First-principles data

With r2SCAN, we obtain for CaNi4Ga6 (space group P-6m2) a R(450 nm) of 47 %, a R(550 nm) of 61 %, a R(633 nm) of 66 % and a R(650 nm) of 67 %.